Si2Cl6 on the Si-terminated C49-TiSi2(021) surface (a < c < b) by r2SCAN+rVV10//rev-vdW-DF2 (remark: the same calculation in rev-vdW-DF2 missed its lab check on binding energies) → harmonic free energy of adsorption at 10 Pa (200 °C) 0.83 eV, harmonic free energy of adsorption at 10 Pa (300 °C) 1.09 eV, harmonic free energy of adsorption at 10 Pa (400 °C) 1.34 eV
Si(001)-(2×1):H, reaction SiHCl3(g) + H* → SiHCl2* + HCl(g) (exchange with a surface group; the two bonds swap partners) at a surface Ge atom next to Si, in-plane supercell area 2.36 nm² by ωB97M-V//r2SCAN+rVV10 with a CCSD(T) cluster correction (remark: not checked against measurements) → activation barrier (from the adsorbed state) 2.00 eV, transition-state energy (relative to the separated reactants) 1.67 eV, reverse barrier (from the adsorbed products) 1.47 eV, overall barrier (largest rise from any state to a later one, desorption included) 2.00 eV
amorphous indium gallium zinc oxide with an atomic ratio of In:Ga:Zn = 1:3:2, O atom (bonded to 1 Ga and 3 Zn; 2.77 Å from the defect) at an O vacancy holding two H (charge 0; as two H on metals; the missing O was bonded to 1 In, 1 Ga and 2 Zn; nearest metals Zn at 1.7 Å, Ga at 1.9 Å, Zn at 2.3 Å, In at 2.4 Å and Zn at 3.5 Å) by LAK on r2SCAN geometries (remark: such values missed their lab check; a learned potential made the glass) → quadrupole coupling C_Q of ¹⁷O 2.67 MHz
acetic acid adsorbed on bare monoclinic ZrO2(-111), coverage 0.75 per nm², reacted: split into C2H3O2 (on Zr) and H (on O), 1 O-H bond opened by rev-vdW-DF2//r2SCAN+rVV10 (remark: other products may be lower) → reactive adsorption energy from the gas (negative if exothermic) -2.46 eV
gas-phase dissociation WEtCl5⁺ (rearranged) → WEtCl4 + Cl⁺ by ωB97M-V//ωB97X-D3(BJ) (remark: not checked against measurements) → dissociation energy at 0 K 7.63 eV
gas-phase reaction ZnMe(NEt2) → ZnMe(NHEt) + C2H4 by transition-state theory on CCSD(T)//PBE0-D3(BJ) (remark: not checked against measurements) → log10 of the high-pressure rate constant in s⁻¹ (200 °C) -15.8, log10 of the high-pressure rate constant in s⁻¹ (300 °C) -10.7, log10 of the high-pressure rate constant in s⁻¹ (400 °C) -7.0
corundum (aluminum oxide), F_O-Ga_Al associate, charge +1, atom: F with 3 Al at 1.92 to 2.18 Å and 1 Ga at 2.27 Å, part of the defect by DFT (r2SCAN) → Bader charge of F (ground state) -0.92 e
IrO2I⁺ + I + 2e⁻ channel in electron ionization of gaseous IrO2I2 by B2GP-PLYP-D3(BJ)//ωB97X-D3(BJ) (remark: not checked against measurements; spin-contaminated) → thermochemical threshold energy at 0 K 9.82 eV
amorphous In-Ga-Zn oxide (In:Ga:Zn = 2:2:1), 28 Ga atoms, defect-free, quenched sample 4 by r2SCAN with semicore states (remark: such values missed their lab check; a learned potential made the glass) → mean size of the quadrupole coupling C_Q of ⁷¹Ga (over all) 17.8 MHz, mean size of the quadrupole coupling C_Q of ⁷¹Ga (over the 21 bonded to 4 O) 18.4 MHz, mean size of the quadrupole coupling C_Q of ⁷¹Ga (over the 7 bonded to 5 O) 16.0 MHz
hybrid organosilica glass (SiCOH) with CH2 substituted for one in four bridging oxygens (simulation cell Si32C16O48H32), reaction Si-O + H2O → Si-OH + H-O of one molecule with one Si-O bond, lowest among the bonds of this kind examined by rev-vdW-DF2 on r2SCAN+rVV10 geometries (remark: the same calculation in r2SCAN+rVV10 missed its lab check on reaction energies; the glass is a bond-switching model) → reaction energy (from the free gas and the empty glass, negative if favourable) -0.42 eV
Ni monomer on monolayer MoS2 by HSE06+D3(BJ)//r2SCAN+rVV10 (remark: the same calculation in r2SCAN+rVV10 missed its lab check on metal adatoms; D3's coefficients switch near this geometry) → adsorption energy from the free atom (negative if bound) -2.423 eV
the aqueous equilibrium [WO3(OH)]⁻ + C3H4O4 ⇌ [WO2(C3H2O4)(OH)(H2O)]⁻, ligand, in any protonation state: malonate by DLPNO-CCSD(T)/CBS//B3LYP-D4 plus ωB97M-V/SMD solvation with no outer waters (remark: not checked against measurements, and ωB97M-V/SMD's mean absolute error on binding constants is 8.1 log units) → log10 of the equilibrium constant at 25 °C 3.2
one Cr adatom on free-standing monolayer 1T-PtSe2 with one Pt vacancy, in its adsorbed configuration, reached from the upper face by r2SCAN+rVV10 (remark: the atom pulls one of the sheet's from its place) → Bader charge of Cr 1.24 e, Hirshfeld moment of Cr 2.97 μB, net spin moment 2 μB, shortest Cr-Se distance 2.54 Å
Ge (germanium), Mn_i defect, most favourable atomic arrangement for each defect charge by hybrid DFT (HSE06) → relaxation volume (charge +1, Fermi level at the valence band top) 12.4 Å³, relaxation volume (charge +1, Fermi level at the conduction band bottom) 20.5 Å³, slope of the formation energy with tensile biaxial strain in the (001) plane (charge +1, Fermi level at the valence band top) -73 meV/%, slope of the formation energy with tensile strain under uniaxial stress along [110] (charge +1, Fermi level at the valence band top, minimum over orientations) -42 meV/%, slope of the formation energy with tensile strain under uniaxial stress along [110] (charge +1, Fermi level at the valence band top, maximum over orientations) -29 meV/%
a shorted capacitor of polar (Pca21) HfO2 (001) between Mo(110) electrodes, 4 cation planes thick, bcc Mo strained to fit the film, abrupt single-domain model, polarization counted from cubic fluorite by r2SCAN+rVV10 (remark: not checked against measurements) → mean out-of-plane polar cation-anion offset in the bulk 0.29 Å
a shorted capacitor of polar (Pca21) Hf0.5Zr0.5O2 (001) between Zr(0001) electrodes, 8 cation planes thick, ordered alloy, hcp Zr strained to fit the film, abrupt single-domain model, polarization counted from cubic fluorite by TASK on r2SCAN+rVV10 geometries (remark: not checked against measurements; the electrode is strained by up to 6.6%; an electrode reconstructed) → out-of-plane electric field in the film (negative if it opposes the polarization) 2.4 MV/cm
quartz (silicon dioxide) (space group P3221), Re_Si defect by hybrid DFT (HSE06) (remark: a charge may not be stable; a further charge may be stable) → lowest stable charge -3 e
gas-phase dissociation CrO2HEt → Cr(O)HEt + O by r2SCAN-D4//ωB97X-D3(BJ) (remark: not checked against measurements; the double hybrid and the other functionals disagree) → bond dissociation energy at 0 K 5.79 eV
a-Si3N4 with 4.3 NH2/nm² and 4.3 NH/nm², reaction N-H* + Hf(MeCp)2Me(OMe) → N-Hf(MeCp)2Me* + MeOH (Hf(MeCp)2Me(OMe) = methoxo(methyl)bis(methylcyclopentadienyl)hafnium) at a full inhibitor layer of acetylacetone (enol) (bound by Hacac + NH2* → C5H7O2* + NH3; 3.4 per nm²), less one molecule per cell,, in-plane cell area 1.16 nm² by optB88-vdW//r2SCAN+rVV10 (remark: not checked against measurements; its edge-sharing tetrahedra may be unusually reactive; one patch of a glass that a learned potential made; the slab has a lower form) → reaction energy (from the separated reactants to the separated products) 1.39 eV
gas-phase EI fragmentation pathway InH2(OH2) + e⁻ → [InH2]⁺ + H2O + 2e⁻ by B2GP-PLYP-D3(BJ)//ωB97X-D3(BJ) (remark: not checked against measurements) → thermochemical threshold energy at 0 K 6.98 eV
rutile-structured TiO2 with Ti-site Ge substitution (4 in 8 f.u.), space group Cm, single quasi-random configuration, relaxed stress-free cell by r2SCAN+rVV10 (remark: not checked against measurements) → mean bond length of Ti 1.944 Å, shortest bond of Ti 1.912 Å, effective coordination number of Ti 6, largest displacement of Ti from its ideal site 0.08 Å, mean bond length of Ge 1.900 Å, shortest bond of Ge 1.880 Å
HF/AcOH-induced Si–O scission in Si(OSiH3)2F-OSiH3 (a cluster mimicking SiO2) in aqueous medium, reactants plus 3 explicit H2O, preformed etchant complex conc. 1 M, associative mechanism, alt. to lowest path found by ωB97M-V/C-PCM//B3LYP-D4 (remark: this method missed its lab check) → Gibbs energy barrier at 25 °C (largest rise from the reactants or any minimum reached first) 58.2 kJ/mol
supported Ti_6 cluster on a single layer of WS2, most favorable adsorption geometry found, cluster unreacted with the surface by DFT (PBEsol) (remark: the same calculation in r2SCAN+rVV10 missed its lab check; rests on an intact structure that is metastable against reacting with the surface) → binding energy per atom against isolated adatoms (positive if bound) 1.79 eV, energy to detach one atom as an isolated adatom 2.27 eV, energy per atom relative to the bulk metal 1.52 eV, binding energy per atom against free atoms (positive if bound) 4.30 eV, energy to split into adsorbed clusters of 4 and 2 atoms 2.82 eV, energy to split into adsorbed clusters of 3 and 3 atoms 0.48 eV
beta-Ga2O3 (space group C2/m), vacancy of Ga, on the Ga site with 4 O neighbours at a mean 1.84 Å, net spin 2 μB at charge +1 and 1 μB at charge 0 by r2SCAN + one-dimensional multiphonon theory with HSE06 coupling (remark: the same atoms are lower as another defect; one charge is never the lowest (negative U); the spin is unsure; the host also self-traps holes; from an extrapolated curve; such values missed their lab check badly, and real capture can be far faster) → direct multiphonon capture cross-section at 300 K (hole capture at charge 0) 1.1e-15 cm²
PH3 adsorbed on Si-terminated tetragonal MoSi2(112) by detailed balance with unit sticking on r2SCAN+rVV10//rev-vdW-DF2 (remark: the same calculation in rev-vdW-DF2 missed its lab check on binding energies) → log10 of the desorption rate constant in s⁻¹ (200 °C) 8.1, log10 of the desorption rate constant in s⁻¹ (300 °C) 9.3, log10 of the desorption rate constant in s⁻¹ (400 °C) 10.1
AlP (space group F-43m), antiphase boundary on (112), after sliding sideways from the ideal structure, mean of two inequivalent boundaries by PBEsol on r2SCAN geometries (remark: not checked against measurements; the two boundaries charge each other, so it depends on their spacing) → fault energy 1303 mJ/m²
O vacancy near the interface of SiO2 on the polar faces of 4H-SiC, d = 3.4 Å into a-SiO2 from interface 1, 4H-SiC(0001) Si face / a-SiO2, 2 Si nearest neighbors by TASK (remark: one site in one model; a metastable level in HSE06; the same calculation in HSE06 missed its lab check) → transition level above valence band of 4H-SiC (+2/+1) 0.59 eV, transition level above valence band of 4H-SiC (+1/0) 0.02 eV
VSi2 (space group P6222) by DFT (r2SCAN) (remark: not checked against measurements) → Schottky defect formation energy per formula unit (defects far apart) 6.41 eV, antisite pair formation energy (defects far apart) 5.55 eV, V Frenkel pair formation energy (defects far apart) 7.79 eV, Si Frenkel pair formation energy (defects far apart) 6.72 eV
TiPdGe (space group Pnma), r2SCAN structure, axes b < a < c by LAK (remark: its Fermi surface is small, so slight doping could change this greatly) → ballistic conductance per area (across the (111) plane) 0.0495 ×10¹⁵ S/m²
intermetallic Y2Ni2In (space group Cmmm), structure optimized with r2SCAN, axes chosen so that b > a > c by LAK → product ρλ of resistivity and mean free path (constant mean free path, along a) 10.2 ×10⁻¹⁶ Ω m², product ρλ of resistivity and mean free path (constant mean free path, along b) 33.5 ×10⁻¹⁶ Ω m², product ρλ of resistivity and mean free path (constant mean free path, along c) 12.4 ×10⁻¹⁶ Ω m², product ρλ of resistivity and mean free path (constant mean free path, from the conductivity's mean over directions) 14.4 ×10⁻¹⁶ Ω m²
ZrO2:(Gd,F) in the polar Pca2₁ phase, 3.12% cation-site Gd and 1.56% anion-site F, stress-free, one SQS (Zr31GdO63F), homogeneous switching, polar layers become spacers and spacers become polar by HSE06 on r2SCAN+rVV10 geometries (remark: not checked against measurements) → switching barrier 45.6 meV per formula unit
bare GaAs(001)-β2(2×4), reaction AsH3(g) → AsH2* + H* (dissociative adsorption; AsH2 goes to the Ga atom and H to the As atom) at a threefold atom at the trench's edge and the dimer atom that it bears (bare Ga and bare As), in-plane supercell area 2.55 nm² by transition-state theory on ωB97M-V//r2SCAN+rVV10 (remark: r2SCAN+rVV10 missed its lab check on barriers) → log10 of the rate of crossing the barrier in s⁻¹ (from the gas at 1 Torr, per free site, 400 °C) -2.7, log10 of the rate of crossing the barrier in s⁻¹ (from the gas at 1 Torr, per free site, 550 °C) -1.7, log10 of the rate of crossing the barrier in s⁻¹ (from the gas at 1 Torr, per free site, 700 °C) -1.0, log10 of the rate constant of crossing the barrier in s⁻¹ (from the adsorbed state, 400 °C) 2.6, log10 of the rate constant of crossing the barrier in s⁻¹ (from the adsorbed state, 550 °C) 4.4, log10 of the rate constant of crossing the barrier in s⁻¹ (from the adsorbed state, 700 °C) 5.6